{"compound": "Hf2O(AsO4)2", "space_group": "C2/m, no. 12", "method": "r2SCAN meta-GGA", "energy of formation [eV per atom]": -2.50}